DFT results

fcc Ir Σ3 (111)[1-10] symmetric tilt grain boundary was studied in r2SCAN, where its nearest-neighbor Ir-Ir distance equals 2.71 Å. 6H-CaAlSi (r2SCAN-relaxed structure) was studied in HSE06 + Boltzmann transport with a constant mean free path (remark: the same calculation in r2SCAN missed its lab check; the mean Hall coefficient's sign depends on the scattering that is assumed; so anisotropic that a polycrystal's value can lie far from the mean), where its ordinary RH at 295 K (H ∥ a, low-field limit, negative if electron-like) equals -0.067 ×10⁻¹⁰ m³/C, its ordinary Hall resistivity per unit field ρH/B at 295 K for weak B along c (negative for electron-like conduction) equals -1.94 ×10⁻¹⁰ m³/C and its orientation-averaged normal Hall coefficient at 295 K (low field, negative for n-type conduction) equals -0.692 ×10⁻¹⁰ m³/C. Within rev-vdW-DF2, RhAl(110) slab with Al/Rh termination and a C2H5 adsorbate layer (1.01 nm² surface supercell) (remark: not checked against measurements; at best metastable in rev-vdW-DF2; a forced packing, past saturation) is found to have an E_f per adsorbate at 11.9 nm⁻² (average, referenced to CH4(g) and H2(g)) of 3.10 eV. indiffusion of atomic nitrogen at the aluminum/nickel-terminated NiAl(110) surface (nitrogen at 1.4 atoms per nm², moving from its lowest energy minimum at depths up to 2.15 Å to its lowest at depths of 2.15 to 4.3 Å) was studied in RPBE on rescaled rev-vdW-DF2 geometries (remark: not checked against measurements), where its overall energy barrier without zero-point correction equals 0.92 eV.